Simulation summary

compound	case	theory	remark	result
a 2-atom Cu cluster on a free monolayer of MoS2, with one top S in 16 missing	lowest form found, unreacted with the surface	HSE06+D3(BJ)//r²SCAN+rVV10	the same calculation in r2SCAN+rVV10 missed its lab check; each separated part has a vacancy of its own; a much lower form may have been missed	−E_form per atom of the adsorbed cluster, relative to isolated adatoms (positive = stable) -0.51 eV; dissociation energy for loss of one atom as an isolated adatom -1.03 eV
5-atom cobalt cluster adsorbed on θ-TaN(0001) whose next N sites are all filled by NH	most stable cluster geometry obtained, surface reaction not included	RPBE	the same calculation in r2SCAN+rVV10 missed its lab check; rests on an intact structure that is metastable against reacting with the surface; a cluster changed between flat and heaped in this method; an idealized termination; the flat form isn't level	−E_form per atom of the adsorbed cluster, relative to isolated adatoms (positive = stable) 0.42 eV; dissociation energy for loss of one atom as an isolated adatom 0.29 eV; E_f/atom, referenced to the bulk metal 1.94 eV; E_b = (E_slab + n E_atom − E_cluster/slab)/n 2.41 eV; fragmentation energy, N → 3 + 2 atoms, both fragments adsorbed 0.04 eV
cluster of 5 Au atoms on α-cristobalite SiO2(101) with 4.9 surface F per nm²	most stable cluster geometry obtained, surface reaction not included	rev-vdW-DF2	the same calculation in r2SCAN+rVV10 missed its lab check; the flat form isn't level	−E_form per atom of the adsorbed cluster, relative to isolated adatoms (positive = stable) 1.63 eV; dissociation energy for loss of one atom as an isolated adatom 2.09 eV; E_f/atom, referenced to the bulk metal 1.55 eV; E_b = (E_slab + n E_atom − E_cluster/slab)/n 1.82 eV; fragmentation energy, N → 3 + 2 atoms, both fragments adsorbed 2.11 eV
Mn2 cluster on Cu(111)	most stable cluster geometry obtained, surface reaction not included	DFT (PBEsol)	the same calculation in r2SCAN+rVV10 missed its lab check	−E_form per atom of the adsorbed cluster, relative to isolated adatoms (positive = stable) 0.06 eV; dissociation energy for loss of one atom as an isolated adatom 0.11 eV; E_b = (E_slab + n E_atom − E_cluster/slab)/n 2.91 eV
5-atom Cu cluster on hydroxylated α-Al2O3(0001), with 15.3 bridging OH per nm²	most stable cluster geometry obtained, surface reaction not included	rev-vdW-DF2	the same calculation in r2SCAN+rVV10 missed its lab check	−E_form per atom of the adsorbed cluster, relative to isolated adatoms (positive = stable) 1.20 eV; dissociation energy for loss of one atom as an isolated adatom 1.35 eV; E_f/atom, referenced to the bulk metal 1.55 eV; E_b = (E_slab + n E_atom − E_cluster/slab)/n 2.05 eV; fragmentation energy, N → 3 + 2 atoms, both fragments adsorbed 1.37 eV
3-atom Rh cluster on TiN(111) terminated by a complete F layer at the positions of the next N layer	lowest-energy configuration found, surface reaction allowed	r²SCAN+rVV10	this method missed its lab check; it reacts with the surface, and a lower structure may well be missing; an idealized termination	−E_form per atom of the adsorbed cluster, relative to isolated adatoms (positive = stable) 1.27 eV; E_f/atom, referenced to the bulk metal 2.14 eV; E_b = (E_slab + n E_atom − E_cluster/slab)/n 3.65 eV
W2 cluster on Ta(110)	most stable cluster geometry obtained, surface reaction not included	RPBE	the same calculation in r2SCAN+rVV10 missed its lab check	−E_form per atom of the adsorbed cluster, relative to isolated adatoms (positive = stable) 0.22 eV; dissociation energy for loss of one atom as an isolated adatom 0.43 eV; E_f/atom, referenced to the bulk metal 1.35 eV; E_b = (E_slab + n E_atom − E_cluster/slab)/n 6.30 eV
a 2-atom Ti cluster on Ir(111)	lowest form found, unreacted with the surface	DFT (PBEsol)	the same calculation in r2SCAN+rVV10 missed its lab check	−E_form per atom of the adsorbed cluster, relative to isolated adatoms (positive = stable) -0.22 eV; dissociation energy for loss of one atom as an isolated adatom -0.43 eV; E_f/atom, referenced to the bulk metal -1.14 eV; E_b = (E_slab + n E_atom − E_cluster/slab)/n 6.97 eV
3-atom Ag nanocluster on Ru(0001) with O occupying 25% of the hcp hollows in a (2×2) superstructure	most stable cluster geometry obtained, surface reaction not included	r²SCAN+rVV10	this method missed its lab check; the slab's magnetism may be an artefact	−E_form per atom of the adsorbed cluster, relative to isolated adatoms (positive = stable) 0.20 eV; dissociation energy for loss of one atom as an isolated adatom 0.43 eV; E_f/atom, referenced to the bulk metal 0.39 eV; E_b = (E_slab + n E_atom − E_cluster/slab)/n 2.78 eV
Pt cluster of 2 atoms on the Si(111) surface, each top Si site bearing a single CH3	most stable cluster geometry obtained, surface reaction not included	DFT (PBEsol)	the same calculation in r2SCAN+rVV10 missed its lab check; includes a reaction with the surface; rests on an intact structure that is metastable against reacting with the surface	−E_form per atom of the adsorbed cluster, relative to isolated adatoms (positive = stable) -1.91 eV; dissociation energy for loss of one atom as an isolated adatom -3.81 eV
Au2 cluster on Rh(111)	most stable cluster geometry obtained, surface reaction not included	RPBE	the same calculation in r2SCAN+rVV10 missed its lab check	−E_form per atom of the adsorbed cluster, relative to isolated adatoms (positive = stable) 0.03 eV; dissociation energy for loss of one atom as an isolated adatom 0.07 eV; E_f/atom, referenced to the bulk metal -0.02 eV; E_b = (E_slab + n E_atom − E_cluster/slab)/n 2.48 eV
Nb_4 on one layer of hexagonal BN (h-BN)	most stable cluster geometry obtained, surface reaction not included	HSE06+D3(BJ)//r²SCAN+rVV10	the same calculation in r2SCAN+rVV10 missed its lab check	−E_form per atom of the adsorbed cluster, relative to isolated adatoms (positive = stable) 2.60 eV; E_b = (E_slab + n E_atom − E_cluster/slab)/n 3.51 eV; fragmentation energy, N → 2 + 2 atoms, both fragments adsorbed 4.29 eV
Ag_3 cluster on the clean ZrN(100) surface	most stable cluster geometry obtained, surface reaction not included	r²SCAN+rVV10	this method missed its lab check	−E_form per atom of the adsorbed cluster, relative to isolated adatoms (positive = stable) 0.20 eV; E_f/atom, referenced to the bulk metal 0.85 eV; E_b = (E_slab + n E_atom − E_cluster/slab)/n 2.32 eV
Cu_6 cluster on the clean GaN(10-10) surface	most stable cluster geometry obtained, surface reaction not included	DFT (PBEsol)	the same calculation in r2SCAN+rVV10 missed its lab check	−E_form per atom of the adsorbed cluster, relative to isolated adatoms (positive = stable) 0.85 eV; dissociation energy for loss of one atom as an isolated adatom 1.21 eV; E_f/atom, referenced to the bulk metal 0.84 eV; E_b = (E_slab + n E_atom − E_cluster/slab)/n 3.24 eV; fragmentation energy, N → 4 + 2 atoms, both fragments adsorbed 1.48 eV; fragmentation energy, N → 3 + 3 atoms, both fragments adsorbed 1.22 eV
5-atom Ir nanocluster on a single-layer 1T-PtSe2 nanosheet	most stable cluster geometry obtained, surface reaction not included	rev-vdW-DF2	the same calculation in r2SCAN+rVV10 missed its lab check; rests on an intact structure that is metastable against reacting with the surface	−E_form per atom of the adsorbed cluster, relative to isolated adatoms (positive = stable) 1.79 eV; dissociation energy for loss of one atom as an isolated adatom 2.50 eV; E_f/atom, referenced to the bulk metal 2.61 eV; E_b = (E_slab + n E_atom − E_cluster/slab)/n 5.10 eV
Mg_6 cluster supported on a WSe2 monolayer	most stable cluster geometry obtained, surface reaction not included	DFT (PBEsol)	the same calculation in r2SCAN+rVV10 missed its lab check; rests on an intact structure that is metastable against reacting with the surface	−E_form per atom of the adsorbed cluster, relative to isolated adatoms (positive = stable) 0.49 eV; dissociation energy for loss of one atom as an isolated adatom 0.67 eV; E_f/atom, referenced to the bulk metal 0.93 eV; E_b = (E_slab + n E_atom − E_cluster/slab)/n 0.79 eV; fragmentation energy, N → 4 + 2 atoms, both fragments adsorbed 1.04 eV; fragmentation energy, N → 3 + 3 atoms, both fragments adsorbed 0.79 eV